We ran r²SCAN+rVV10//rev-vdW-DF2 on bond scission in adsorbed C₂H₅ yielding CH₃CH* + H* on the Ni/Si termination of NiSi(010) (Miller indices for b < a < c) (remark: the same calculation in rev-vdW-DF2 missed its lab check) and found that its transition-state energy relative to the adsorbed reactant is 1.37 eV.